r2SCAN predicts that a (101̄1) slab of alpha-titanium has a r2SCAN-calculated energy of nondissociative adsorption of H₂O of -1.01 eV.
r2SCAN predicts that a (001) slab of Mn₁₁Ge₈ (Pnma) has a r2SCAN-calculated energy of nondissociative adsorption of H₂O of -0.83 eV.